With HISS, we obtain for a W-on-Ge substitution in rutile germanium(IV) oxide (P42/mnm, #136) (spin-polarized, total moment 0 μB at charge state +2 and 1 μB at charge state +1) (remark: such values missed their lab check) a vertical emission energy if radiative (electron capture at charge +2) of 2.12 eV, a vertical photoionization energy (electron release from charge +1) of 4.05 eV, a vertical emission energy if radiative (hole capture at charge +1) of 0.99 eV and a vertical photoionization energy (hole release from charge +2) of 2.92 eV.

Calculations on the band of the symmetric N-H stretch of NH2 bonded to Ge (one mode per cell) at the reacting site after the step NH3(g) → NH2* + H* (at neighbouring atoms of two dimers in one row (bare Ge and bare Ge)) on clean Si(001)-2×1 (2.4 nm² cell) with PBEsol (remark: not checked against measurements; the product may have lower forms; rough, from few k-points) yield an infrared intensity (per cell, summed over both in-plane directions) of 34 km/mol.

Calculations on the gas-phase dissociation Nb(NtBu)Cl → NbCl + NtBu with CCSD(T)//ωB97X-D3(BJ) (remark: not checked against measurements; a large triples correction) yield a bond dissociation energy at 0 K of 5.76 eV.

Calculations on the etch step (*Ge)2(*SiCl)GeCl → (*Ge)2GeCl2 + *Si (Cl moving from its neighbour; once the site has reacted with 1 Cl2) on bare Si0.5Ge0.5(100) surface, buckled-dimer p(2×2) phase (A_cell = 1.22 nm²) with rev-vdW-DF2//r2SCAN+rVV10 (remark: r2SCAN+rVV10 missed its lab check on barriers; one random arrangement of the alloy; other bonds change too; the product isn't quite the equation's) yield a reverse barrier of 1.48 eV.

Calculations on a La–H defect pair (La(Zr)–H(i)) in m-zirconium(IV) oxide (charge +1, spin 1/2, about C1 symmetry, nucleus: Zr with 7 O at 2.03 to 2.32 Å, 3.95 Å from the atom with the most spin) with r2SCAN on HSE06 geometries (remark: a lower, rearranged state exists; the isotropic part is numerically unsure by about 3 MHz; the isotropic part lacks core polarization; in a test radical the isotropic part was over 25% off the all-electron value) yield an isotropic ⁹¹Zr hyperfine coupling a of -5.74 MHz.

With transition-state theory with Eckart tunneling on ωB97M-V//ωB97X-D3(BJ), we obtain for the gas-phase protolysis MoCp2Cl2 + N2H4 → Mo(NH2NH)Cp2Cl + HCl (remark: this method missed its lab check on rates) a log10 of the rate constant in cm³ molecule⁻¹ s⁻¹ (100 °C, high-pressure limit) of -28.8, a log10 of the rate constant in cm³ molecule⁻¹ s⁻¹ (200 °C, high-pressure limit) of -25.9, a log10 of the rate constant in cm³ molecule⁻¹ s⁻¹ (300 °C, high-pressure limit) of -24.0 and a log10 of the rate constant in cm³ molecule⁻¹ s⁻¹ (400 °C, high-pressure limit) of -22.6.

With PBEsol on HSE06 geometries, we obtain for an O vacancy (charge +2; 3.5 Å into the amorphous La2O3 from the interface; nearest its centre are O at 2.2 Å, O at 2.4 Å and La at 2.6 Å) in a stack of amorphous HfO2 capped with amorphous La2O3 (remark: atoms' shifts narrowly missed their lab check; one small model of the interface; includes a wider rearrangement of the stack) an initial-state O 1s binding-energy shift caused by the defect (one atom 4.1 Å from the defect's centre) of 0.10 eV and an initial-state O 1s binding-energy shift caused by the defect (one atom 4.3 Å from the defect's centre) of 0.16 eV.

Calculations on a C atom (in a molecule with no bond to the surface; bonded to 3 H and O; one of 3 alike) of intact adsorbed Si(nPr)(OMe)3 on amorphous SiO2 bearing 4.1 silicon-bound CH3 groups per square nanometer (surface concentration Γ = 0.69 nm⁻²) with r2SCAN ΔSCF on r2SCAN+rVV10 geometries (remark: not checked against measurements; one small patch, and a learned potential made the glass) yield a core-level C 1s binding-energy shift (relative to C bonded to 3 H and O in gaseous Si(nPr)(OMe)3, a mean over 3 such atoms) of -0.75 eV, an initial-state part of the C 1s shift (relative to C bonded to 3 H and O in gaseous Si(nPr)(OMe)3, a mean over 3 such atoms) of -0.15 eV and a final-state (screening) part of the C 1s shift (relative to C bonded to 3 H and O in gaseous Si(nPr)(OMe)3, a mean over 3 such atoms) of -0.60 eV.

Calculations on an O atom (bonded to 2 In and 2 Zn; 2.85 Å from the defect) at an O vacancy holding two H (charge 0; as two H on metals; the missing O was bonded to 2 In, 1 Ga and 1 Zn; nearest metals In at 2.0 Å, Ga at 2.3 Å, Zn at 2.6 Å, In at 2.6 Å and Zn at 3.5 Å) in amorphous InGaZnO4 with a low mass density of 4.75 g cm⁻³ with LAK on r2SCAN geometries (remark: such values missed their lab check; a learned potential made the glass; includes a lasting rearrangement of the glass; the sign means little, as η is near 1) yield a quadrupole coupling C_Q of ¹⁷O of -1.57 MHz.

Calculations on a Li–Si defect pair (Li(Al)–Si(Al)) in wurtzite aluminium nitride (P63mc, #186) (q = -1, point group C1) with RPBE at r2SCAN's lattice yield a bond length Si-N (the shortest at the defect) of 1.712 Å.

With HSE06 on r2SCAN geometries, we obtain for an H atom (neighbours In at 1.77 Å (which has 4 O), Zn at 1.92 Å (4 O); nearest O at 2.61 and 2.74 Å) at an O vacancy holding one H (charge +1; as H on metal; the missing O was bonded to 1 In, 1 Ga and 1 Zn; nearest metals In at 1.7 Å, Zn at 2.1 Å, Ga at 2.4 Å, In at 3.2 Å and In at 3.4 Å) in amorphous InGaZnO_x (In/Ga/Zn molar ratio 2/3/1) (remark: such values missed their lab check, which had only other elements; a learned potential made the glass; includes a lasting rearrangement of the glass) a quadrupole coupling C_Q of ²H of 0.053 MHz and a field-gradient asymmetry η of 0.38.

With PBEsol, we obtain for the band of the antisymmetric C-H stretch of CH3 bonded to Si (4 modes per cell) at the reacting site after the step SiMe3(NMe2) → SiMe3* + NMe2* on clean β-Ga2O3(010) slab (1.4 nm² per periodic cell) (remark: not checked against measurements; the product may have lower forms; rough, from few k-points) an infrared intensity (per cell, summed over both in-plane directions) of 57 km/mol.

Calculations on AlI3 adsorbed on Al-terminated D023-ZrAl3(110) with RPBE//rev-vdW-DF2 (remark: the same calculation in rev-vdW-DF2 missed its lab check on binding energies; some starts fell apart, so it may be short-lived) yield a harmonic free energy of adsorption at 10 Pa (200 °C) of -0.17 eV, a harmonic free energy of adsorption at 10 Pa (300 °C) of 0.10 eV and a harmonic free energy of adsorption at 10 Pa (400 °C) of 0.36 eV.

With r2SCAN + Landauer transport, we obtain for manganese at the (21-31) twin interface in hexagonal close-packed ruthenium (substitutional solute on the Ru site, 3.21 atoms nm⁻²) (remark: this method missed its lab check on pure metals' clean boundaries; the functionals differ widely on the added resistance; what a magnetic solute adds depends strongly on the functional; may not be converged) a specific resistance added to the clean boundary's of 0.095 fΩ m², a specific resistance of 0.863 fΩ m², a mean electron reflection probability of 56.7 % and a Landauer conductance per area of 0.6567 ×10¹⁵ S/m².

Calculations on the gas-phase dissociative ionization e⁻ + Nb(SiMe3)F4 → Nb(SiMe3)F3⁺ (rearranged) + F + 2 e⁻ with ωB97M-V//ωB97X-D3(BJ) (remark: not checked against measurements; a ground state's spin is unsure) yield a thermochemical threshold energy at 0 K of 12.25 eV.

Calculations on the gas-phase protolysis RhCl(PF3)2 + (CH3)2NNH2 → Rh(CH3N(CH3)NH)(PF3)2 + HCl with ωB97X-D3(BJ) yield an activation entropy at 298 K and 1 bar (from separated reactants, singlet path) of -200.0 J/(mol K) and a zero-point contribution to the activation enthalpy (from separated reactants, singlet path) of -1.4 kJ/mol.

Calculations on a Nb–O defect pair (Nb(Hf)–O(i)) in monoclinic hafnium(IV) oxide (P21/c, #14) (charge 0, spin 1/2, about C1 symmetry, nucleus: Nb with 7 O at 1.93 to 2.33 Å, part of the defect, 3.66 Å from the atom with the most spin) with DD-PBE0 on HSE06 geometries (remark: not checked against measurements; this charge is never the stable one) yield a quadrupole coupling eQVzz/h of ⁹³Nb of -76.4 MHz.

Calculations on the deprotonation of [Ba(C2O4)(H2O)8] in water to give [Ba(C2O4)(OH)(H2O)6]⁻, H2O and H⁺ (ligand, in any protonation state: oxalate) with ωB97M-V/C-PCM//B3LYP-D4 with no outer waters and a literature proton hydration energy (remark: the same calculation in ωB97M-V/SMD missed its lab check) yield a pKa at 25 °C of 17.0.

With HSE06, we obtain for an O vacancy with added 2 F near the interface of amorphous HfO2 on amorphous InGaZnO4 (5.7 Å into the amorphous HfO2 from interface 1) (remark: one site in one model; includes a wider rearrangement of the stack; involves a charge at which the stack's own anions bond to each other; this method missed its lab check) a transition level above valence band of amorphous InGaZnO4 (+2/0) of 1.27 eV.

Calculations on the 16-formula-unit anatase TiO2 cell containing 1 Pb_Ti and 2 F_O (most stable ordering identified (P-4m2), optimized at zero stress, undistorted anatase axes labeled so that a ≤ b) with PBEsol (remark: the same calculation in r2SCAN+rVV10 missed its lab check) yield a soft-mode frequency along a of 231 cm-1, a soft-mode frequency along b of 231 cm-1, a soft-mode frequency along c of 296 cm-1, a soft-mode share of the ionic permittivity along a of 0.29, a soft-mode share of the ionic permittivity along b of 0.29 and a soft-mode share of the ionic permittivity along c of 0.42.

Calculations on the gas-phase dissociation TeH(hmds)⁺ → TeH + hmds⁺ (rearranged) (hmds: bis(trimethylsilyl)amido) with ωB97M-V//ωB97X-D3(BJ) (remark: not checked against measurements) yield a dissociation energy at 0 K of 0.56 eV.

Calculations on an N atom (bonded to 3 Si at 1.70 to 1.86 Å; 1.9 Å from the defect's centre; 3.6 Å into the amorphous Si3N4 from the interface at the N face (000-1) of Al0.25Ga0.75N) at a Si dangling bond (backed by three N) (charge -1; 5.2 Å into the amorphous Si3N4 from the interface at the N face (000-1) of Al0.25Ga0.75N) in a stack of Si3N4 on the polar planes of Al0.25Ga0.75N with PBEsol ΔSCF on HSE06 geometries (remark: atoms' shifts narrowly missed their lab check; one small model of the interface; includes this model's interface dipole) yield a core-level N 1s binding-energy shift (relative to the mean line inside the Al0.25Ga0.75N without the defect) of -1.21 eV, an initial-state part of the N 1s shift (relative to the mean line inside the Al0.25Ga0.75N without the defect) of -1.65 eV and a final-state (screening) part of the N 1s shift (relative to the mean line inside the Al0.25Ga0.75N without the defect) of 0.44 eV.

Calculations on the reactant complex (RC) of the oxidative addition Rh(CH2CHCH2)(CO)(g) + HBr(g) → RhH(CH2CHCH2)Br(CO)(g) (S = 0) with ωB97X-D3(BJ) yield a Br-H distance (bond that the reaction breaks) of 1.43 Å, a Br-H Mayer bond order (bond that the reaction breaks) of 0.95, a Rh-Br distance (bond that the reaction forms) of 2.51 Å, a Rh-Br Mayer bond order (bond that the reaction forms) of 0.38, a Rh-H distance (bond that the reaction forms) of 3.21 Å and a Rh-H Mayer bond order (bond that the reaction forms) of 0.00.

With B3LYP-D4/C-PCM, we obtain for the third transition state in the aqueous cleavage of the Si-H bond of Si(SiH3)2(OH)-H (a cluster model of silicon) by water (helped by NH3) (3 further explicit waters, etchant at 1 mol/L, associative path; at this point: H transfer) a Si-H distance (bond to the leaving group) of 4.440 Å and a magnitude of the imaginary frequency of 1285 cm-1.